{"compound": "SiH₃SiHSiH₃ adsorbed on the mixed nickel/silicon-terminated (111) face of NiSi already carrying 7.8 nickel adatoms per square nanometer", "system": "surface cell area 1.16 nm²", "method": "rev-vdW-DF2", "remark": "an adsorbed state may be short-lived", "closest Si(ads)–Ni(surf) contact [angstrom]": 2.31, "closest H(ads)–Ni(surf) contact [angstrom]": 1.54, "maximum Si-H bond length within the adsorbate [angstrom]": 1.82, "r_max(Si–Si), adsorbate-internal bonds [angstrom]": 2.43}
{"compound": "SiH₃Cl adsorbed on Ni-terminated δ-Ni₂Si(100) (axes b < a < c) precovered with 5.7 CO per nm²", "system": "surface cell area 1.05 nm²", "method": "rev-vdW-DF2", "remark": "the layer rearranges into a higher form than its reference, and a lower one may exist; it may split as it lands", "closest Si(ads)–Ni(surf) contact [angstrom]": 2.25, "closest H(ads)–Ni(surf) contact [angstrom]": 1.56, "maximum Si-H bond length within the adsorbate [angstrom]": 1.77, "Si-Cl bond length of the adsorbed species [angstrom]": 2.07}